r2SCAN predicts that LiTaO3 (space group R3c) (LiNbO3-type structure, in uniaxial strain normal to (0001), lateral lattice held) (remark: past the first instability in r2SCAN) has an interatomic distance of the most elongated Ta-O neighbor pair at 12% strain in tension of 2.240 Å, an interatomic distance of the most elongated Ta-O neighbor pair at 15% strain in tension of 2.299 Å, an interatomic distance of the most elongated Ta-O neighbor pair at 16.8% strain in tension of 2.340 Å, an interatomic distance of the most elongated Ta-O neighbor pair at 17.5% strain in tension of 2.358 Å, an interatomic distance of the most elongated Ta-O neighbor pair at 18% strain in tension of 2.370 Å and an interatomic distance of the most elongated Ta-O neighbor pair at 18.4% strain in tension of 2.388 Å.
RPBE on rescaled rev-vdW-DF2 geometries gives a single Sb-for-Nb substitution 1.2 Å under the terminating Si plane of NbSi$_{2}$(10-12) (Sb displaced from the lattice site after relaxation) (remark: the same calculation in rev-vdW-DF2 missed its lab check on pure metals) a Sb-on-Nb defect formation energy E$_{f}$ (chemical potentials: gas-phase SbH$_{3}$ − 3/2 H$_{2}$ for Sb, elemental solid for Nb) of 0.93 eV.
r²SCAN+rVV10 gives an unsupported 6-cation-layer slab model of the rutile (P42/mnm) TiO$_{2}$ (101) surface (2×1 surface unit cell, area 50 Å², H$_{2}$O adsorbed on both sides, 3 on each) (remark: not checked against measurements; sensitive to the arrangement of H; the k-mesh can miss a band edge) an electron affinity (EA) from the bulk conduction band minimum, higher-vacuum-level face of 4.04 eV and a χ (bulk CBM, lower-E$_{vac}$ side) of 3.97 eV.
r2SCAN gives cubic TiN (space group Fm-3m, No. 225) (under [221] uniaxial tensile stress) (remark: past the first instability in r2SCAN) a minimum phonon frequency over q-points commensurate with a small supercell at a tensile strain of 15% (excluding acoustic modes at Γ, imaginary given as negative) of -2.08 THz and a minimum phonon frequency over q-points commensurate with a small supercell at a tensile strain of 22.5% (excluding acoustic modes at Γ, imaginary given as negative) of -3.36 THz.
ωB97M-V without VV10//ωB97X-D3(BJ) gives gaseous SbPhCl2 (name: dichloro(phenyl)antimony) (remark: not checked against measurements) an isotropic static electronic polarizability of 20.7 Å^3.
scalar-relativistic r²SCAN gives a pair of neutral N and Hg atoms in vacuum (lowest-energy spin-unrestricted solution found) a ⟨S²⟩ at 1.8 Å of 3.77, a ⟨S²⟩ at 2 Å of 3.77, a ⟨S²⟩ at 2.2 Å of 3.77 and a ⟨S²⟩ at 2.4 Å of 3.77.
ωB97X-D3(BJ) predicts that gaseous FeS⁺ (sextet, cation of: iron monosulfide) (remark: a ground state's spin is unsure) has a distance between Fe and S of 2.030 Å.
HSE06 at r²SCAN's lattice predicts that the complex formed by substitutional B and substitutional Ge in Si (charge state -1, C_3v symmetry) has an average distance between the defect B and its 3 neighbouring Si atoms in a supercell of 64 lattice sites sampled at a single k-point of 2.081 Å.
RPBE//rev-vdW-DF2 predicts that Rh(CO)3 adsorbed on Rh(111) precovered with 4.0 CO per nm² (1.01 nm² cell) (remark: the same calculation in rev-vdW-DF2 missed its lab check on clean surfaces) has a formation energy relative to Rh(s), CH$_{4}$(g), H$_{2}$O(g) and H$_{2}$(g) of 5.04 eV and a ΔΔE_ads vs. clean surface (positive = weaker binding) of 0.34 eV.
scalar-relativistic PBE0 predicts that a pair of neutral Ru and Rh atoms in vacuum (lowest electronic state found, relative to the separated-atom limit) (remark: not checked against measurements) has an interaction energy at a separation of 0.3 Å of 11559.1 eV, an interaction energy at a separation of 0.35 Å of 7949.0 eV, an interaction energy at a separation of 0.4 Å of 5467.2 eV, an interaction energy at a separation of 0.45 Å of 3872.0 eV, an interaction energy at a separation of 0.5 Å of 2836.9 eV and an interaction energy at a separation of 0.6 Å of 1617.9 eV.
DD-PBE0 on HSE06 geometries predicts that As on Si's site next to Ge on Si's site in alpha-quartz SiO2 (space group P3221) (charge 0, spin 1/2, about C1 symmetry, nucleus: Ge with 4 O at 1.71 to 1.75 Å, part of the defect, 3.0 Å from the atom with the most spin) (remark: this charge is never the stable one; the isotropic part lacks core polarization) has a ⁷³Ge Fermi contact hyperfine interaction of 10.5 MHz and a ⁷³Ge axial hyperfine parameter b (defined by A∥ = a + 2b) of 0.41 MHz.
HSE06 predicts that Si on Ge's site in α-quartz GeO2 (space group P3121) (in its lowest form at each charge) (remark: not checked against measurements) has a V$_{rel}$ (q = 0) of -3.9 Å^3, a strain derivative of the formation energy in charge state 0 under tensile biaxial strain in the (001) plane of 7 meV/%, a minimum ∂E$_{form}$/∂ε over orientations, uniaxial tension along [100] with lateral relaxation, charge state 0 of -1 meV/% and a dE_f/dε for uniaxial stress ∥ [100] (ε > 0 in tension, q = 0, max. over orientations) of 5 meV/%.
LDA gives layered hexagonal (held flat) ZnO with uncompensated vacancies on 2.08% of the O sites (Zn$_{48}$O$_{47}$ supercell, zero stress) (remark: not checked against measurements) a ΔE relative to wurtzite of 126.6 meV per formula unit.
PBEsol ΔSCF on r²SCAN+rVV10 geometries predicts that a C atom (bonded to 3 H and N; one of 2 alike) of intact adsorbed 1,3-dimethylimidazol-2-ylidene on clean Cu(111) (coverage 1.14 × 10¹⁴ cm⁻²) (remark: not checked against measurements; the hole is probably overscreened in this small cell) has a core-level C 1s binding-energy shift (relative to C bonded to 3 H and N in gaseous IMe, after adding the adsorbate-free surface's work function) of -0.68 eV.
r2SCAN predicts that S at the Σ9 (114)[1-10] symmetric tilt grain boundary in fcc Ir (one solute atom per 1.25 nm²) (remark: not checked against measurements; the parted cell's thin grains changed as it relaxed) has an E(solute at its most stable site on either fracture surface) − E(solute on a substitutional site in bulk Ir) of -5.21 eV.
r²SCAN ΔSCF gives the complex formed by an As-on-Ga antisite defect and a Ga vacancy in GaAs (charge -1, atom: Ga with 4 As at 2.42 to 2.48 Å, 3.9 Å from the defect) (remark: such values missed their lab check, which had only other elements; one k-point can split like atoms by about 0.3 eV) a ΔE$_{B}$(Ga 2p) relative to the perfect crystal of -0.50 eV, a Ga 2p BE shift due to initial-state effects, relative to the perfect lattice of -0.49 eV and a core-hole screening component of the gallium 2p XPS chemical shift vs. the defect-free crystal of -0.01 eV.
r²SCAN+rVV10 gives wurtzite AlN co-doped with Mg (12.5% of cation sites) and Hf (12.5% of cation sites) (unstressed single-domain crystal, disorder represented by a single Al$_{36}$Mg$_{6}$Hf$_{6}$N$_{48}$ quasirandom cell) (remark: this method missed its lab check) a piezoelectric coefficient d$_{33}$ of 15.3 pm/V, a piezoelectric coefficient d$_{31}$ of -5.5 pm/V, a piezoelectric coefficient d$_{15}$ of -2.5 pm/V and a substrate-clamped piezoelectric response d33,f along c of 9.89 pm/V.
RPBE//r²SCAN+rVV10 gives initially bare wurtzite ZnO(10-10) after substitution of 6.0 O/nm² by S (1.34 nm² surface cell) a vacuum level shift relative to the unmodified surface, referenced to the electrostatic potential deep in the slab of 0.37 eV.
PBEsol predicts that polar orthorhombic (Pca21) ZrO2 with Al on 6.25% of the cation sites and compensating vacancies on 1.56% of the O sites ((001) film at 0% biaxial strain, one quasi-random Zr30Al2O63 cell) (remark: not checked against measurements) has a mean static dielectric constant at fixed strain of 31.0, an ε$_{⊥}$ (static, normal to the film plane, fixed strain) of 40.6, a ⟨ε$_{∞}$⟩ of 5.39, an ε$_{aa}$(0) at fixed strain, a being the long axis of 22.4, a static dielectric constant along b at fixed strain of 30.0 and a low-frequency dielectric constant along [001], the polar axis, at constant strain of 40.6.
scalar-relativistic r²SCAN gives a pair of neutral Si and Sr atoms in vacuum (lowest-energy spin-unrestricted solution found) a number of unpaired electrons (n$_{α}$ − n$_{β}$) at r = 1.8 Å of 0.00, a number of unpaired electrons (n$_{α}$ − n$_{β}$) at r = 2 Å of 0.00 and a number of unpaired electrons (n$_{α}$ − n$_{β}$) at r = 2.2 Å of 2.
PBE0-D3(BJ) on r²SCAN+rVV10 geometries gives the reaction Hf-O + H2O → Hf-OH + H-O of one molecule with one Hf-O bond in amorphous-phase HfO$_{2}$ (single site chosen for a low-energy TS and product: bond length 1.92 Å, Hf under attack bound to 7 O, departing O bound to 2 Hf with a bond angle of 113°) (remark: a learned potential made the glass; the attacked bond doesn't fully break) a calculated supercell bandgap at the Γ point in the transition state of 6.50 eV and a calculated zone-center band gap of the reacted supercell of 6.49 eV.
a mean-field microkinetic model on optB88-vdW//rev-vdW-DF2 (worse than guessing on published processes) gives thermal ALD of Mo on Mo(110) from Mo(PF3)6, then NH3, then H2 (doses: 10 Pa for 2 s then 100 Pa for 10 s then 100 Pa for 10 s, with 5 s purges) (remark: this model missed its lab check; no growth of Mo, with solid MoN favoured; that may be false, as this functional puts deposition too far uphill) a net Mo growth per cycle at 100 °C of 0.00 atoms/nm², a net Mo growth per cycle at 200 °C of 0.00 atoms/nm² and a net Mo growth per cycle at 300 °C of 0.00 atoms/nm².
scalar-relativistic PBE0 gives a pair of neutral Se and Pt atoms in vacuum (lowest electronic state found, relative to the separated-atom limit) (remark: not checked against measurements; lacks spin-orbit coupling, which matters here) an interaction energy at a separation of 1.8 Å of -0.647 eV and an interaction energy at a separation of 2 Å of -3.365 eV.
RPBE//rev-vdW-DF2 predicts that breakdown of CCHCHCCC already adsorbed on ruthenium (10-11) into CCHCHCC* and adsorbed C has an activation barrier relative to the adsorbed reactant of 1.22 eV.